amorphous ternary oxide containing indium and gallium in a mole ratio of 1 to 2, In atom (neighbours O at 2.09, 2.10, 2.13, 2.30 and 2.38 Å; H at 1.81 Å; nearest metal Ga at 3.00 Å; 1.81 Å from the defect) at interstitial H (charge -1; as H on metal; nearest metals In at 1.8 Å, Ga at 1.9 Å, Ga at 2.6 Å, In at 2.7 Å and Ga at 3.2 Å); LAK ΔSCF on r2SCAN geometries (remark: not checked against measurements; a learned potential made the glass; usually not the lowest form at this charge; without the cell's charged background, about 0.2 eV higher per unit of positive charge); core-level In 3d binding-energy shift (relative to its element's mean in the defect-free film) -0.23 eV
bilayer of boron phosphide on WSSe (Se-W-S from the bottom) midway between AbA Ba and AbA Cb stacking, site letters run upward, cations lowercase and anions uppercase, layers constrained to equal in-plane lattice constants; DFT (LDA) (remark: not checked against measurements); energy relative to AbA Ba stacking -4.42 meV per unit cell; interlayer spacing between the facing atomic planes 3.352 Å; electrostatic potential step (vacuum above minus below) -544.0 mV
ZrCl4 on clean tetragonal SrTiO3(001) with an outermost TiO2 layer, molecular adsorption, coverage 0.83 nm⁻²; r2SCAN+rVV10 (remark: the real surface's reconstruction is left out); deformation energy of the surface 3.62 eV; deformation energy of the adsorbate 5.94 eV; interaction energy of the deformed adsorbate and surface -15.02 eV; nonlocal dispersion term of the adsorption energy -0.72 eV; zero-point energy change on adsorption 0.05 eV; highest harmonic wavenumber of the adsorbate 476 cm-1
gallium phosphide (GaP), pair made of a substitutional Zn impurity at the Ga site and a substitutional Zn impurity at the Ga site (ZnGa–ZnGa), charge -1, spin 1/2, about C2v symmetry, nucleus: Ga with 4 P at 2.32 to 2.37 Å, 2.32 Å from the atom with the most spin, mean of 2 alike; r2SCAN on HSE06 geometries (remark: probably depends on the cell's size; the isotropic part lacks core polarization; in a test radical the isotropic part was over 25% off the all-electron value); isotropic ⁶⁹Ga hyperfine coupling a -29.6 MHz; axial ⁶⁹Ga hyperfine coupling b (A∥ = a + 2b) -0.98 MHz
surface reaction TiF4* → TiF3* + F* over Al-terminated Al3Ti(110) with a preadsorbed F density of 15.0 per nm², cell cross-section 1.4 nm^2; optB88-vdW//rev-vdW-DF2 (remark: the same calculation in rev-vdW-DF2 missed its lab check on clean surfaces' barriers; the layer has a lower arrangement that the search missed; the surface itself rearranges; the layer rearranges into a higher form than its reference, and a lower one may exist; may include a further rebuilding of the surface; a lower path, on which other bonds change too, may exist; only an estimate, as no saddle converged; it binds differently on the clean surface); energy of the transition state less that on the clean surface, both relative to the gas 3.33 eV
palladium in place of an titanium atom in amorphous TiSi, unweighted average over sites; PBEsol on r2SCAN geometries (remark: not checked against measurements; a learned potential made the glass; other atoms move most in some hops; sites were chosen for an easy hop of the host's atom); barrier to hop into a neighbouring Ti vacancy 0.39 eV
tantalum carbide (TaC) (No. 225), Sn diffusion via vacancies, on the C sublattice, in a pair with one C vacancy; RPBE on r2SCAN geometries (remark: not checked against measurements; activation energies built on it missed their lab check); migration barrier (in all three dimensions) 3.11 eV; top of the highest hop in which the guest moves (above the lowest guest-vacancy pair) 2.98 eV
ordered Hf0.5Zr0.5O2 (No. 7), pair made of a substitutional Al impurity at the Hf site and a substitutional W impurity at the Hf site (AlHf–WHf), polar orthorhombic phase, Hf and Zr in alternate (001) planes, charge -1, spin 1, about C1 symmetry, nucleus: Hf with 7 O at 2.05 to 2.26 Å, 3.54 Å from the atom with the most spin; DFT-HSE06 (remark: hardly checked against measurements for such a metal; the isotropic part lacks core polarization); isotropic ¹⁷⁷Hf hyperfine coupling a 3.77 MHz; axial ¹⁷⁷Hf hyperfine coupling b (A∥ = a + 2b) 0.25 MHz
Mo_Si near the amorphous SiO2/MoS2 monolayer heterointerface, 4.2 Å deep in the a-SiO2 layer measured from interface 2, bonded to 4 O; r2SCAN+rVV10 (remark: one site in one model; shallow levels aren't counted); stable charge with the Fermi level at the VBM of monolayer MoS2 1 e; stable charge with the Fermi level at the CBM of monolayer MoS2 0.00 e
amorphous Si2N2O with 1.7 NH2, 3.4 OH and 3.4 NH per nm², O atom (bonded to N and Si of the surface) of adsorbed atomic O, coverage 0.85 per nm²; r2SCAN+rVV10 (remark: one small patch, and a learned potential made the glass; the surface is metastable, as it has a lower form; a bond of the surface opens); bond length O-N (to the surface) 1.49 Å; bond length O-Si (to the surface) 1.67 Å; height above the adsorbate-free surface's top heavy atom -1.5 Å
α-cristobalite SiO2(101) with 4.9 single silanols per nm², band of the twist of NH2 bonded to N and Ru (mixed with the bend of NH bonded to N and Ru; rock of NH2 bonded to N and Ru; one mode per cell) at the reacting site after the step O-Ru(EtCp)* + N2H4 → O-Ru(NHNH2)* + EtCpH (earlier: Ru(EtCp)(dmpd) binds at O-H and loses dmpd as Hdmpd; dmpd = 2,4-dimethylpentadienyl), 1.6 nm² cell; rev-vdW-DF2 (remark: such values missed their lab check in r2SCAN+rVV10; the product may have lower forms); harmonic wavenumber 1090 cm-1
amorphous phase of ZrO2, reaction Zr-O + HBr → Zr-Br + H-O of one molecule with one Zr-O bond, representative scissile bond of 2.18 Å, attacked Zr center 7-fold coordinated by O, departing O 3-fold by Zr, angled 102° and 103° from that bond; r2SCAN+rVV10 (remark: this method missed its lab check on reaction energies; a learned potential made the glass; other bonds change too; the search is unsure in glasses with a metal; the attacked bond doesn't fully break); reaction energy (from the free gas and the empty glass, negative if favourable) 1.58 eV